Calculated properties

Q: What does r2SCAN on HSE06 geometries give for a V_N-Be_Al pair in wurtzite AlN in P6_3mc, no. 186 (charge +1, spin 1/2, about Cs symmetry, nucleus: Al with 4 N at 1.88 to 1.91 Å, 3.11 Å from the atom with the most spin) (remark: the isotropic part lacks core polarization)?
A: The a_iso(²⁷Al) is 7.55 MHz and the axial part b of the aluminum-27 hyperfine interaction (A∥ = A_iso + 2b) is 0.30 MHz.

Q: What does r2SCAN on HSE06 geometries give for a V_O-V_Al pair in theta-Al2O3 (charge -2, spin 1/2, on the Al site with 4 O at a mean 1.77 Å and the O site with 3 Al at a mean 1.83 Å, about Cs symmetry, nucleus: Al with 6 O at 1.81 to 2.08 Å, part of the defect, 7.56 Å from the atom with the most spin) (remark: the isotropic part lacks core polarization)?
A: The a_iso(²⁷Al) is 0.44 MHz and the axial part b of the aluminum-27 hyperfine interaction (A∥ = A_iso + 2b) is 0.05 MHz.